Computed values

| formula | space group | experiment | method | result |
|---|---|---|---|---|
| LiO8Ta3 | C2/c | - | r2SCAN | κL along a at 300 K (BTE, r2SCAN) 2.93 W/m·K; r2SCAN lattice thermal conductivity κL in the b direction at 300 K from the phonon Boltzmann equation 2.91 W/m·K; lattice thermal conductivity along the c axis at 300 K (BTE, r2SCAN) 4.08 W/m·K; phonon mean free path at which the normalized cumulative κL reaches 0.5 (BTE with r2SCAN, T = 300 K) 21.7 nm; average LTC at 300 K excluding isotope scattering, from r2SCAN Boltzmann transport calculations 3.31 W/m·K; four-phonon scattering rate of heat-carrying phonons normalized to their total rate at 300 K (Boltzmann equation, r2SCAN functional) 9.4 % |
| chalcopyrite CdGeP2 | I-42d | thermal conductivity 0.11 W/(cm K) (polycrystal, 298.2 K, n-type, stoichiometric), thermal conductivity 11 W/(m K) (298 K) | r2SCAN | κL along a at 300 K (BTE, r2SCAN) 13.97 W/m·K; r2SCAN lattice thermal conductivity κL in the b direction at 300 K from the phonon Boltzmann equation 13.97 W/m·K; lattice thermal conductivity along the c axis at 300 K (BTE, r2SCAN) 13.97 W/m·K; phonon mean free path at which the normalized cumulative κL reaches 0.5 (BTE with r2SCAN, T = 300 K) 339.4 nm; average LTC at 300 K excluding isotope scattering, from r2SCAN Boltzmann transport calculations 14.46 W/m·K; four-phonon scattering rate of heat-carrying phonons normalized to their total rate at 300 K (Boltzmann equation, r2SCAN functional) 12.0 % |
| AgZn2GaSe4 | I-42m | - | r2SCAN | κL along a at 300 K (BTE, r2SCAN) 3.20 W/m·K; r2SCAN lattice thermal conductivity κL in the b direction at 300 K from the phonon Boltzmann equation 3.20 W/m·K; lattice thermal conductivity along the c axis at 300 K (BTE, r2SCAN) 3.01 W/m·K; phonon mean free path at which the normalized cumulative κL reaches 0.5 (BTE with r2SCAN, T = 300 K) 68.1 nm; average LTC at 300 K excluding isotope scattering, from r2SCAN Boltzmann transport calculations 3.18 W/m·K; four-phonon scattering rate of heat-carrying phonons normalized to their total rate at 300 K (Boltzmann equation, r2SCAN functional) 20.8 % |
| BeTe2Zn | P-4m2 | - | r2SCAN+rVV10 | κL along a at 300 K (BTE, r2SCAN) 22.65 W/m·K; r2SCAN lattice thermal conductivity κL in the b direction at 300 K from the phonon Boltzmann equation 22.65 W/m·K; lattice thermal conductivity along the c axis at 300 K (BTE, r2SCAN) 18.86 W/m·K; phonon mean free path at which the normalized cumulative κL reaches 0.5 (BTE with r2SCAN, T = 300 K) 119.4 nm; average LTC at 300 K excluding isotope scattering, from r2SCAN Boltzmann transport calculations 23.41 W/m·K; four-phonon scattering rate of heat-carrying phonons normalized to their total rate at 300 K (Boltzmann equation, r2SCAN functional) 11.6 % |
| Cl2NbSe2 | P-1 | - | r2SCAN+rVV10 | κL along a at 300 K (BTE, r2SCAN) 4.99 W/m·K; r2SCAN lattice thermal conductivity κL in the b direction at 300 K from the phonon Boltzmann equation 7.20 W/m·K; lattice thermal conductivity along the c axis at 300 K (BTE, r2SCAN) 1.95 W/m·K; phonon mean free path at which the normalized cumulative κL reaches 0.5 (BTE with r2SCAN, T = 300 K) 55.9 nm; average LTC at 300 K excluding isotope scattering, from r2SCAN Boltzmann transport calculations 4.68 W/m·K; four-phonon scattering rate of heat-carrying phonons normalized to their total rate at 300 K (Boltzmann equation, r2SCAN functional) 5.3 % |
| Ba3CdO9Ta2 | P-3m1 | - | r2SCAN | κL along a at 300 K (BTE, r2SCAN) 2.65 W/m·K; r2SCAN lattice thermal conductivity κL in the b direction at 300 K from the phonon Boltzmann equation 2.65 W/m·K; lattice thermal conductivity along the c axis at 300 K (BTE, r2SCAN) 1.77 W/m·K; phonon mean free path at which the normalized cumulative κL reaches 0.5 (BTE with r2SCAN, T = 300 K) 2.5 nm; average LTC at 300 K excluding isotope scattering, from r2SCAN Boltzmann transport calculations 2.36 W/m·K; four-phonon scattering rate of heat-carrying phonons normalized to their total rate at 300 K (Boltzmann equation, r2SCAN functional) 21.0 % |
| ordered SrSe0.5S0.5 | R-3m | - | r2SCAN | κL along a at 300 K (BTE, r2SCAN) 7.09 W/m·K; r2SCAN lattice thermal conductivity κL in the b direction at 300 K from the phonon Boltzmann equation 7.09 W/m·K; lattice thermal conductivity along the c axis at 300 K (BTE, r2SCAN) 7.29 W/m·K; phonon mean free path at which the normalized cumulative κL reaches 0.5 (BTE with r2SCAN, T = 300 K) 32.3 nm; average LTC at 300 K excluding isotope scattering, from r2SCAN Boltzmann transport calculations 7.29 W/m·K; four-phonon scattering rate of heat-carrying phonons normalized to their total rate at 300 K (Boltzmann equation, r2SCAN functional) 9.9 % |
| scheelite-type ErO4V | - | - | r2SCAN | κL along a at 300 K (BTE, r2SCAN) 7.00 W/m·K; r2SCAN lattice thermal conductivity κL in the b direction at 300 K from the phonon Boltzmann equation 7.00 W/m·K; lattice thermal conductivity along the c axis at 300 K (BTE, r2SCAN) 5.77 W/m·K; phonon mean free path at which the normalized cumulative κL reaches 0.5 (BTE with r2SCAN, T = 300 K) 34.9 nm; average LTC at 300 K excluding isotope scattering, from r2SCAN Boltzmann transport calculations 6.61 W/m·K; four-phonon scattering rate of heat-carrying phonons normalized to their total rate at 300 K (Boltzmann equation, r2SCAN functional) 2.9 % |
| Be2CuGaS4 | I-42m | - | r2SCAN | κL along a at 300 K (BTE, r2SCAN) 21.30 W/m·K; r2SCAN lattice thermal conductivity κL in the b direction at 300 K from the phonon Boltzmann equation 21.30 W/m·K; lattice thermal conductivity along the c axis at 300 K (BTE, r2SCAN) 17.55 W/m·K; phonon mean free path at which the normalized cumulative κL reaches 0.5 (BTE with r2SCAN, T = 300 K) 176.7 nm; average LTC at 300 K excluding isotope scattering, from r2SCAN Boltzmann transport calculations 20.49 W/m·K; four-phonon scattering rate of heat-carrying phonons normalized to their total rate at 300 K (Boltzmann equation, r2SCAN functional) 10.3 % |
| AsMgPSn | I212121 | - | r2SCAN | κL along a at 300 K (BTE, r2SCAN) 12.81 W/m·K; r2SCAN lattice thermal conductivity κL in the b direction at 300 K from the phonon Boltzmann equation 13.38 W/m·K; lattice thermal conductivity along the c axis at 300 K (BTE, r2SCAN) 13.88 W/m·K; phonon mean free path at which the normalized cumulative κL reaches 0.5 (BTE with r2SCAN, T = 300 K) 217.9 nm; average LTC at 300 K excluding isotope scattering, from r2SCAN Boltzmann transport calculations 13.78 W/m·K; 4-phonon to total scattering rate ratio τ_4ph⁻¹/τ_tot⁻¹ for heat-carrying modes at 300 K (r2SCAN) 8.5 % |
| Ba2Zn2Sb2O | P63/mmc | - | r2SCAN | κL along a at 300 K (BTE, r2SCAN) 3.20 W/m·K; r2SCAN lattice thermal conductivity κL in the b direction at 300 K from the phonon Boltzmann equation 3.20 W/m·K; lattice thermal conductivity along the c axis at 300 K (BTE, r2SCAN) 2.33 W/m·K; phonon mean free path at which the normalized cumulative κL reaches 0.5 (BTE with r2SCAN, T = 300 K) 19.7 nm; average LTC at 300 K excluding isotope scattering, from r2SCAN Boltzmann transport calculations 2.95 W/m·K; four-phonon scattering rate of heat-carrying phonons normalized to their total rate at 300 K (Boltzmann equation, r2SCAN functional) 7.3 % |
| InNbO4 | C2/m | - | r2SCAN | κL along a at 300 K (BTE, r2SCAN) 5.59 W/m·K; r2SCAN lattice thermal conductivity κL in the b direction at 300 K from the phonon Boltzmann equation 9.04 W/m·K; lattice thermal conductivity along the c axis at 300 K (BTE, r2SCAN) 4.86 W/m·K; phonon mean free path at which the normalized cumulative κL reaches 0.5 (BTE with r2SCAN, T = 300 K) 36.2 nm; average LTC at 300 K excluding isotope scattering, from r2SCAN Boltzmann transport calculations 6.59 W/m·K; four-phonon scattering rate of heat-carrying phonons normalized to their total rate at 300 K (Boltzmann equation, r2SCAN functional) 7.8 % |